Calculations on SnNa$_2$Sb$_2$ (space group I$\bar{4}$2d, no. 122) with r2SCAN yield a density of 4.14 g/cm³, an energy above competing phases of 30 meV/atom and a cohesive energy of 2.45 eV/atom.